DFT results

monoclinic HfO$_{2}$ (space group P2$_{1}$/c), Hf-site Ba complexed with Cu at an interstitial site, charge 0, spin 1/2, about C1 symmetry, nucleus: Ba with 7 O at 2.35 to 2.62 Å, part of the defect, 3.13 Å from the atom with the most spin | PBEsol on HSE06 geometries (remark: the sign means little, as η is near 1) | quadrupole coupling eQVzz/h of ¹³⁷Ba -81.9 MHz
W (space group Pm-3n), solute Pt atoms | r2SCAN (remark: this method missed its lab check on differences between solutes) | equilibrium activation energy of diffusion by vacancies, from its most stable site 6.99 eV
amorphous In-Ga mixed oxide with a molar In-to-Ga ratio of 2:1, O atom (bonded to 3 In and 1 Ga; 3.04 Å from the defect) at interstitial H (charge -1; as a hydroxyl; nearest metals In at 2.1 Å, In at 2.4 Å, In at 2.4 Å, In at 2.7 Å and In at 2.8 Å) | LAK on r2SCAN geometries (remark: such values missed their lab check; a learned potential made the glass; the structure isn't a minimum in HSE06; it may ionize in a larger cell; metals trap two of the electrons, and in HSE06 such forms are almost never as stable as charge +1) | quadrupole coupling C_Q of ¹⁷O -1.52 MHz
NiAl (space group Pm-3m), iodine trapped by the aluminum vacancy, I next to 8 Ni and 6 Al | r2SCAN | shortest I-Ni distance 2.59 Å | shortest I-Al distance 2.96 Å | distance of I from the nearest ideal Al site (a vacated one) 0.00 Å
AlAs (F-43m) with 6.25% of the As atoms replaced by Te (1.4×10²¹ cm⁻³), periodic array of neutral dopants, at the undoped r2SCAN lattice | r2SCAN (remark: not checked against measurements) | mean linear lattice strain if the cell were freed 0.414 % | linear lattice strain per dopant density 3.03 Å³ | calculated change in the band gap from the dopants' lattice strain alone 0.019 eV
diamond-cubic Ge (space group Fd-3m), Si-vacancy complex, net spin 1 μB at charge -1 and 2 μB at charge -2 | HSE06 (remark: the spin is unsure; the pair isn't bound at some charges; such values missed their lab check) | relaxation energy (charge -1, from the geometry of charge -2) 0.05 eV | Huang Rhys factor (charge -1, from the geometry of charge -2) 6.3 | effective phonon energy (charge -1, along the -1/-2 configuration coordinate) 8 meV | relaxation energy (charge -2, from the geometry of charge -1) 0.10 eV | Huang Rhys factor (charge -2, from the geometry of charge -1) 12 | effective phonon energy (charge -2, along the -1/-2 configuration coordinate) 8 meV
amorphous In-Ga-Zn oxide (In:Ga:Zn = 10:1:1), In atom (bonded to 6 O at 2.09 to 2.35 Å), defect-free, quenched sample 6 | r2SCAN (remark: such values missed their lab check, which had only other elements; a learned potential made the glass) | quadrupole coupling C_Q of ¹¹⁵In -178 MHz | field-gradient asymmetry η 0.47
β-Si3N4(0001) with 6.0 NH2 and 6.0 NH per nm², reaction N-H* + SiBr4 → N-SiBr3* + HBr (first ligand exchange), 1.50 nm² cell | HSE06-D3(BJ)//r2SCAN+rVV10 (remark: r2SCAN+rVV10 missed its lab check on barriers; includes a rearrangement after desorption) | overall barrier (largest rise from any state to a later one, desorption included) 0.29 eV